DFT results

With LAK on r2SCAN geometries, we obtain for an O atom (bonded to 3 Ga; 3.60 Å from the defect) at interstitial H (charge +1; as a hydroxyl; nearest metals Ga at 2.4 Å, Ga at 2.5 Å, Ga at 2.8 Å, Ga at 3.0 Å and Ga at 3.1 Å) in amorphous Ga2O3 (remark: such values missed their lab check; a learned potential made the glass; includes a lasting rearrangement of the glass) a quadrupole coupling C_Q of ¹⁷O of 4.14 MHz.
With DD-PBE0, we obtain for interstitial H in amorphous In-W oxide (In:W = 14:1) (mean over sites, Fermi level at the conduction band minimum, against ½H2) (remark: a learned potential made the glass; not checked against measurements; single trapped electrons weren't searched, and may be lower in hybrids) a formation energy (charge +1) of -0.75 eV and a formation energy (charge -1, counting only the hydride at -1) of 1.04 eV.
Calculations on an O vacancy (VO) in wurtzite BeO (total magnetic moment 1 μB for q = -3 and 0 μB for q = -4, metastable configuration at q = -3) with r²SCAN (remark: one charge is never the lowest (negative U); the same atoms are lower as another defect; an unsure charge correction; such energies were too low in their lab check) yield a vertical photoionization energy (electron release from charge -4) of 2.46 eV and a vertical emission energy if radiative (hole capture at charge -4) of 6.10 eV.
With PBEsol ΔSCF on r2SCAN+rVV10 geometries, we obtain for a Cl atom (bonded to Si, and to Al of the surface) of intact adsorbed SiHCl3 on clean AlN(10-10) (adsorbate coverage of 1.08 per nm²) (remark: not checked against measurements; partly dissociated, with a bond stretched by over 18%; at best metastable, as a reacted form is lower) a core-level Cl 2p3/2 binding-energy shift (relative to Cl bonded to Si in gaseous SiHCl3) of -2.32 eV.
With HSE06, we obtain for the F–W complex (FO–WIn) in InGaZnO4 (space group P2/m) (ordered cation sublattice, In site [6 O, avg. 2.19 Å] and O site [1 Ga + 3 In, avg. 2.15 Å], net moment 1 μB (charge +3) and 2 μB (charge +2)) (remark: the pair isn't bound at some charges; from an extrapolated curve; such barriers missed their lab check, and real ones can be far lower) a classical capture barrier from the configuration-coordinate curves (electron capture at charge +3) of 0.06 eV, a Marcus capture barrier (electron capture at charge +3) of 0.05 eV and a Marcus capture barrier (hole capture at charge +2) of 0.48 eV.
With r²SCAN, we obtain for Al on Mg's site next to a vacancy of O in MgO (space group Fm-3m) (charge +1) a Bader charge of O (mean over 4 atoms 2.2 Å from the defect's centre) of -1.70 e, a Bader charge of Mg (mean over 4 atoms 2.4 Å from the defect's centre) of 1.64 e, a Bader charge of O (one atom 3.0 Å from the defect's centre) of -1.68 e, a Bader charge of O (mean over 3 atoms 3.1 Å from the defect's centre) of -1.68 e, a Bader charge of O (one atom 3.2 Å from the defect's centre) of -1.68 e and a Bader charge of Mg (one atom 3.2 Å from the defect's centre) of 1.64 e.
Calculations on a Ga vacancy near the interface of pseudomorphic Al0.5Ga0.5N on GaN(0001) (3.5 Å into the Al0.5Ga0.5N from interface 2, the N face, (000-1), of GaN against Al0.5Ga0.5N, at a site bonded to 4 N) with r²SCAN (remark: one site in one model; a broken-symmetry spin state; the same calculation in HSE06 missed its lab check) yield an effective correlation energy U (charge 0) of 0.91 eV.
Calculations on the F–Mg complex (FN–MgGa) in wurtzite GaN (charge 0, spin 1/2, about C1 symmetry, nucleus: N with 4 Ga at 1.94 to 1.95 Å, 1.95 Å from the atom with the most spin) with HSE06 (remark: this charge is never the stable one) yield a principal ¹⁴N hyperfine value (smallest in size) of 23.9 MHz, a principal ¹⁴N hyperfine value (middle in size) of 24.0 MHz, a principal ¹⁴N hyperfine value (largest in size) of 32.7 MHz and a core-polarization part of the isotropic ¹⁴N hyperfine coupling of -2.40 MHz.
Calculations on a Ca-for-In substitution (CaIn) in ordered In0.75Al0.25As (space group P-43m) (ordered alloy) with DD-RSH-CAM (remark: a further charge may be stable; this method missed its lab check) yield a highest stable charge of 0.00 e and a lowest stable charge of -1 e.
Calculations on an N atom (bonded to 2 C and Ta; one of 4 alike) of intact adsorbed Ta(NMe2)5 on non-crystalline Al2O3 carrying 7.2 OH per nm² of surface (adsorbate coverage of 0.45 per nm²) with HSE06 ΔSCF on r2SCAN+rVV10 geometries (remark: its lab check passed, but had no case like this; one small patch, and a learned potential made the glass; the surface is metastable, as it has a lower form; partly dissociated, with a bond stretched by over 18%; at best metastable, as a reacted form is lower; a bond of the surface opens) yield a core-level N 1s binding energy (from the vacuum level of the adsorbate-free surface, calibrated to one measured line) of 402.44 eV.
With ωB97M-V/SMD//B3LYP-D4, we obtain for bond-breaking attack by aqueous H2O2, whose O–O bond stays intact, on the Sc–O bond of the Sc-silicate model cluster Sc(OH)2(H2O)–OSi(OH)3 (with 3 extra explicit water molecules and 1 M etchant, route where the new group first attaches to the metal) (remark: this method missed its lab check; includes the metal's uptake of water; the metal may hold too few waters; forms with a further bridge, which can be much lower, were left out) an electronic energy of the reactant complex relative to the separated reactants of -127.9 kJ/mol, an electronic energy of the first transition state relative to the separated reactants (Sc-O forms) of -97.4 kJ/mol, an electronic energy of the first intermediate relative to the separated reactants (with the bond whole and a new group other than water on the metal) of -115.3 kJ/mol, an electronic energy of the second transition state relative to the separated reactants (2 H transfers) of -86.6 kJ/mol, an electronic energy of the second intermediate relative to the separated reactants (with the bond whole and a new group other than water on the metal) of -135.1 kJ/mol and an electronic energy of the third transition state relative to the separated reactants (2 H transfers) of -87.1 kJ/mol.
With HSE06, we obtain for W on Hf's site in HfO2 (space group Pca21) (net spin 0 μB at charge +2 and 1 μB at charge +1) a mass-weighted displacement ΔQ between the charge states (+2/+1) of 2.03 amu^½ Å and a largest displacement of an atom between the charge states (+2/+1) of 0.13 Å.
With ωB97M(2) with measured sublimation enthalpies, we obtain for the reaction of W(C6H6)2 gas with 6 (CH3)2NNH2 gas to form solid tungsten, 6 CH3NCH2(g), 6 HCN(g) and 6 CH4(g) (remark: the same calculation in ωB97M-V missed its lab check) a reaction enthalpy at 298 K of 0.34 eV.
With harmonic transition-state theory on r2SCAN+rVV10//rev-vdW-DF2, we obtain for the elementary step CH3CH(CH3)OH(ad) → CH3CH(CH2)OH(ad) + H(ad) on acac-modified Ir(111) (ligand density 3.1 nm⁻²) (1.61 nm² cell, acac: acetylacetonate) (remark: the same calculation in rev-vdW-DF2 missed its lab check on clean surfaces' barriers; the layer has a lower arrangement that the search missed; the layer rearranges into a higher form than its reference, and a lower one may exist; the search may have missed a lower arrangement of the layer; may be too fast, as any rise to the separated fragments isn't counted) a log10 of the forward rate constant in s⁻¹ (200 °C) of -1.1, a log10 of the forward rate constant in s⁻¹ (300 °C) of 1.2, a log10 of the forward rate constant in s⁻¹ (400 °C) of 2.8 and a log10 of the reaction probability per collision from the gas (300 °C, if the layer doesn't block it) of -10.4.
With r2SCAN on r2SCAN+rVV10 geometries, we obtain for a C atom (in C11H24N3Zr; bonded to 3 H and N; one of 6 alike) of reacted ZrCp(NMe2)3 (turned into C11H24N3Zr (with H from the slab, on O)) on anatase TiO2(001) hydroxylated to 4.7 terminal OH groups/nm² (adsorbate coverage of 0.78 per nm²) (remark: the real surface's full reconstruction is left out; other products may be lower) a Bader charge of C (ground state) of 0.45 e, a Bader charge of C (with the core hole, counting its charge) of -0.73 e, an adsorbate's gain of Bader electrons with the core hole (which overstates the charge transfer) of 0.07 and a range of the initial-state C 1s shifts over the like atoms (highest less lowest) of 0.84 eV.
Calculations on an O atom (bonded to 1 In and 3 Zn at 1.92 to 2.16 Å) in amorphous oxide of In and Zn in the atomic ratio 1:3 (pristine structure from quench run 6) with HSE06 on r2SCAN geometries (remark: such values missed their lab check; a learned potential made the glass; the sign means little, as η is near 1) yield a quadrupole coupling C_Q of ¹⁷O of 2.68 MHz.
With DD-PBE0 on HSE06 geometries, we obtain for the Sb–Se complex (SbSi–SeSi) in diamond cubic Si (space group Fd-3m) (charge 0, spin 1/2, about C3v symmetry, nucleus: Si with 3 Si at 2.33 to 2.34 Å and 1 Se at 2.42 Å, with the most spin, mean of 3 alike) (remark: probably depends on the cell's size) a net spin on the atom (in its Voronoi cell) of 0.095 electrons.
With r2SCAN+rVV10//rev-vdW-DF2, we obtain for SiH2Cl adsorbed on Si-terminated CoSi2(111) precovered with 2.7 Me-amd per nm² (1.49 nm² cell, Me-amd: N,N'-dimethylacetamidinate) (remark: the same calculation in rev-vdW-DF2 missed its lab check on clean surfaces; the layer has a lower arrangement that the search missed; the clean surface's cell may differ in width) a change in adsorption energy from the clean surface (positive if weaker) of -0.34 eV.
With PBEsol, we obtain for the band of the antisymmetric N-C stretch of CH3 bonded to N (mixed with the rock of CH3 bonded to N; one mode per cell) at the reacting site before the step NMe2* → MeN=CH2* + H* (earlier: NMe2 is adsorbed alone) on bare (0001)-oriented Ru (cell area 1.0 nm²) (remark: not checked against measurements) an infrared intensity (per cell, field normal to the surface) of 0.1 km/mol.
With BEEF-vdW on rescaled rev-vdW-DF2 geometries, we obtain for Nb_Si in IrSi(011) (Si-terminated, top-plane site) (crystal axes b, a, c in order of increasing length) (remark: the same calculation in rev-vdW-DF2 missed its lab check on pure metals; reference state: a whole plane shifted sideways, so it may depend on the slab's size) a segregation energy (from the like site 4.5 Å deep, negative if this site is favored) of 0.05 eV.
Calculations on Zn on Ga's site next to a vacancy of Ga in zinc-blende GaAs (space group F-43m) (net spin 2 μB at charge 0 and 1 μB at charge -1) with HSE06 (remark: the same atoms are lower as another defect; it has rearranged away from the named sites; such values missed their lab check) yield a relaxation energy (charge 0, from the geometry of charge -1) of 0.47 eV and a relaxation energy (charge -1, from the geometry of charge 0) of 0.59 eV.
Calculations on Os migration by the vacancy mechanism in TaC (space group Fm-3m) (on Ta's site, paired with a vacancy of Ta) with RPBE on r2SCAN geometries (remark: the same calculation in r2SCAN missed its lab check) yield an activation energy of diffusion at a fixed vacancy concentration of 4.21 eV.
With ωB97M-V//ωB97X-D3(BJ), we obtain for the vapor-phase ligand metathesis of IrCl3 with SiH2Cl2 giving IrHCl2 and SiHCl3 a Eckart tunneling factor at the highest transition state (100 °C) of 1, a Eckart tunneling factor at the highest transition state (200 °C) of 1, a Eckart tunneling factor at the highest transition state (300 °C) of 1 and a Eckart tunneling factor at the highest transition state (400 °C) of 1.
With r2SCAN+rVV10, we obtain for a C atom (bonded to 2 H, O and C) of intact adsorbed EtOH on bare wurtzite ZnO(10-10) (coverage 0.75 per nm²) a bond length C-H of 1.09 Å, a bond length C-O of 1.44 Å, a bond length C-C of 1.52 Å and a height above the adsorbate-free surface's top heavy atom of 2.7 Å.